2H-YCuO2 (space group P63/mmc), point defect Ge_Cu, 1/8 substitution | DFT (r2SCAN) | calculated largest energy gap near the Fermi level 0.618 eV | calculated energy gap between occupied and unoccupied states 0.319 eV; vs experiment: undoped YCuO2 (phase not stated): optical gap = 3.5 eV
Cd4Sn2SeS7 (space group Pm) | DFT (PBEsol) | atomic volume 26.1 Å^3/atom
InGaAsSb (space group P1), neutral As-on-Ga antisite (next to 3 As and 1 Sb), 32-atom cell | hybrid DFT (HSE06) | calculated largest energy gap near the Fermi level 0.814 eV | calculated energy gap between occupied and unoccupied states 0.814 eV
PtAu2(0001) surface (space group P-3m1), thickness t = 14.1 Å | DFT (r2SCAN) | work function 5.35 eV
CdTe (space group I4/m) | evGW0@r2SCAN | calculated VBM–CBM gap 1.68 eV; vs experiment: CdTe (phase not stated): band gap = 1.5 eV (bulk crystal)
Fe2Si (space group P-3m1), point defect Pd_Si, 1/12 substitution | DFT (r2SCAN) (remark: doubtful) | D(E) averaged from about 0.4 eV below to about 0.4 eV above E_F 0.641 states/eV per atom | spin polarisation of the electronic states near the Fermi level -4.57 % | total spin magnetic moment of the cell 33.24 μB | maximum spin magnetic moment on a single atom 2.700 μB
Sr2NiO3Cl(100) surface (space group P4/nmm), thickness t = 9.5 Å | HISS | D(E) averaged from about 0.2 eV below to about 0.2 eV above E_F 0.063 states/eV per atom | spin polarisation of the electronic states near the Fermi level 100 % | maximum spin magnetic moment on a single atom 1.137 μB
TiRuAl5 (space group P4/mmm) | WC | D(E) averaged from about 0.4 eV below to about 0.4 eV above E_F 0.437 states/eV per atom
In7GaTe4Se4 (space group Pm) | rVV10 | formation energy -0.37 eV per atom
Nb2Rh2AsP (space group P21/m) | DFT (r2SCAN) | average distance d_avg from P to the 9 nearest atoms 2.553 angstrom | average distance d_avg from As to the 9 nearest atoms 2.617 angstrom
RuCo3Ni2Cu2 (space group P-1) | SevenNet-l3i5 (machine-learned potential) | atomic volume 11.5 Å^3/atom
rhombohedral BaBiO₃ (space group No. 148), Al on the Bi site (site 1 of 2), site fraction 1/8 | DFT (r2SCAN) | ΔE_sub -3.49 eV
Mg2Cd3Se2Te3(100) surface (space group Imm2), thickness t = 6.7 Å | DFT (r2SCAN) (remark: doubtful: the cells may differ in a second way, such as a distortion that only some of them made, so their differences needn't come from the stated change) | γ_surf 0.36 J/m2
HfTiS2Se2 (space group C2/m), sheet, 1 layer | rVV10 | IP 5.67 eV
Cu3Au-type PtNi3, point defect Si_Ni, 1/24 substitution | PBEsol+DMFT | highest long-lived on-site d-electron moment in the paramagnetic (PM) phase 0.342 μB | largest instantaneous d-electron local moment 1.057 μB
ZrGeO4 (space group I41/a) | DFT (r2SCAN) | formation energy -2.80 eV per atom
In5Ga3As3Sb5 (space group Cm) | r2SCAN+rVV10 | calculated energy gap between occupied and unoccupied states 0.000 eV
Ba3Si6N2O12 (space group P-3), point defect As_N, 1/4 substitution | hybrid DFT (HSE06) (remark: doubtful: two programs disagree under PBEsol) | ΔE_sub 5.64 eV
Sc2In3 (space group P4/m), (100) surface, 3.5 Å film | HISS (remark: doubtful) | D(E) averaged from about 0.2 eV below to about 0.2 eV above E_F 0.734 states/eV per atom
Ba2Au4AgSi3 (space group P-4m2), neutral Ag-on-Au antisite (site 2 of 3), 30-atom cell, from the pure elements | DFT (PBEsol) | formation energy E_f 0.49 eV
Hf4AuC2P(11-20) surface (space group P-6m2), thickness t = 8.3 Å | hybrid DFT (HSE06) (remark: doubtful: it includes the strain energy of another functional's geometry) | γ_surf 2.19 J/m2
YTl2InBr6 (space group R3) | hybrid DFT (HSE06) | calculated largest energy gap near the Fermi level 3.879 eV | calculated energy gap between occupied and unoccupied states 3.879 eV
Ca2MoO5 (space group C2) | hybrid DFT (HSE06) | unit-cell edge length a 10.46 angstrom | length of lattice vector b 4.361 angstrom | c lattice constant 6.427 angstrom | mass density 3.518 g cm⁻³ | ⟨d_NN⟩ 1.941 angstrom | β (conventional cell) 124.5 degrees
Ca3La2 (space group R-3m), point defect La_Ca^0 (next to 12 Ca), 35-atom supercell | DFT (PBEsol) | D(E) averaged from about 0.4 eV below to about 0.4 eV above E_F 1.451 states/eV per atom
Fe5Si3 (space group P63/mcm), point defect Li_Fe (8-fold site), dopant: Li, 3.33% | DFT (PBEsol) | unit-cell edge length a 6.612 angstrom | c lattice constant 4.609 angstrom | average bond length at the dopant site (8 nearest neighbors) 2.334 angstrom | relative change in mean atomic volume -0.256 %
HfZr5TiN7 (space group Cm), point defect P_N (site 2 of 7), 1/21 substitution | hybrid DFT (HSE06) | D(E) averaged from about 0.4 eV below to about 0.4 eV above E_F 0.294 states/eV per atom
Y2SiSe(11-20) surface (space group R-3m), thickness t = 12.1 Å | DFT (PBEsol) | γ_surf 1.36 J/m2
ordered NbAs0.375P0.625 (space group Pmm2) | DFT (r2SCAN) | unit-cell edge length a 3.376 angstrom | length of lattice vector b 3.387 angstrom | c lattice constant 23.19 angstrom
SrS3 (space group P-421m) | PET-MAD-S 1.6 (machine-learned potential) | atomic volume 22.6 Å^3/atom
RbTl2F7 (space group Cmmm) | hybrid DFT (HSE06) | atomic volume 17.0 Å^3/atom
W3MoC4 (space group Imm2), (100) surface, 7.2 Å film | DFT (r2SCAN) | γ_surf 3.90 J/m2
Mg3Y3PtGa2 (space group P31m) | hybrid DFT (HSE06) | D(E) averaged from about 0.4 eV below to about 0.4 eV above E_F 0.578 states/eV per atom